Simulation summary

Calculations on the reaction Zn-O + NH3 → Zn-NH2 + H-O of one molecule with one Zn-O bond in ZnSnO3 (amorphous) (for cleavage of an individual 1.92 Å Zn–O bond chosen for a low-lying transition state, target Zn bearing 4 O, departing O shared by 2 Zn and 1 Sn at 123° and 125° to that bond) with transition-state theory on r2SCAN+rVV10 (remark: not checked against measurements; a learned potential made the glass; other bonds change too; may be several orders of magnitude too high; the search is unsure in glasses with a metal; rough, as the saddle's unstable mode wasn't resolved; the attacked bond doesn't fully break; no tunnelling or back reaction) yield a log10 of the rate in s⁻¹, normalized per bond, at the equilibrium gas loading for 1 bar and 25 °C of -11.5.
With transition-state theory on r2SCAN+rVV10, we obtain for the reaction Na-O + H2 → Na-H + H-O of one molecule with one Na-O bond in amorphous Na2Si2O5 (at one 2.41 Å bond picked for a low transition state, with the attacked Na bonded to 4 O, and the leaving O to 1 Si and 4 Na at angles of 76°, 89°, 112° and 137° to the bond) (remark: not checked against measurements; a learned potential made the glass; other bonds change too; the search is unsure in glasses with a metal; no tunnelling or back reaction) a log10 of the rate in s⁻¹, normalized per bond, at the equilibrium gas loading for 1 bar and 400 °C of -4.4 and a log10 of the rate in s⁻¹, normalized per bond, at the equilibrium gas loading for 1 bar and 900 °C of 0.5.
Calculations on the reaction Si-O + CH3OH → Si-OCH3 + H-O of one molecule with one Si-O bond in HfSiO4 (amorphous) (at a representative 1.63 Å Si–O bond, attacked Si coordinated by 4 O, leaving O by 1 Si and 1 Hf, Si–O–Hf angle 137°) with transition-state theory on r2SCAN+rVV10 (remark: not checked against measurements; a learned potential made the glass; other bonds change too; may be several orders of magnitude too high; the search is unsure in glasses with a metal; the highest of 2 saddles; the attacked bond doesn't fully break; a higher saddle may lie on the way; no tunnelling or back reaction) yield a log10 of the rate in s⁻¹, normalized per bond, at the equilibrium gas loading for 1 bar and 25 °C of -32.9.